DFT results

tantalum nitride (P-62m), one He atom captured by the N monovacancy, He next to 3 Ta and 1 N
functional: RPBE on rescaled r²SCAN geometries
remark: not checked against measurements
binding energy of interstitial He to the vacancy (positive if they attract, without zero-point energy): 1.05 eV
binding energy of interstitial He to the vacancy (positive if they attract, with zero-point energy from r2SCAN): 1.03 eV

Mo3Al (Pm-3n), He trapped at a vacancy of Al, He next to 12 Mo
functional: PBEsol on rescaled r²SCAN geometries
remark: not checked against measurements
binding energy of interstitial He to the vacancy (positive if they attract, without zero-point energy): 2.56 eV
binding energy of interstitial He to the vacancy (positive if they attract, with zero-point energy from r2SCAN): 2.59 eV

tungsten carbide (P-6m2), one He atom captured by the C monovacancy, He next to 4 W and 1 C
functional: r²SCAN+rVV10 on rescaled r²SCAN geometries
remark: not checked against measurements
binding energy of interstitial He to the vacancy (positive if they attract, without zero-point energy): 1.40 eV
binding energy of interstitial He to the vacancy (positive if they attract, with zero-point energy from r2SCAN): 1.44 eV

rhodium silicide (Pnma), one He atom captured by the Si monovacancy, He next to 4 Rh
functional: r2SCAN meta-GGA
remark: not checked against measurements
binding energy of interstitial He to the vacancy (positive if they attract, without zero-point energy): 2.48 eV
binding energy of interstitial He to the vacancy (positive if they attract, with zero-point energy): 2.54 eV